DFT results

Task: estimate the r²SCAN result for SrSn3Nb8O24 in P1.
Answer: density 5.56 g/cm3, decomposition energy ΔE_d (compound minus competing phases) 8 meV atom⁻¹ and E_coh 6.36 eV atom⁻¹

Task: estimate the r2SCAN+U result for AgMg11Ni12O24 in Cm.
Answer: density 5.41 g/cm3